Q: What does DFT (PBEsol) give for ScIr3B2 (P6/mmm)?
A: The product of resistivity and electron mean free path along the c direction is 14.76 10⁻¹⁶ Ω m².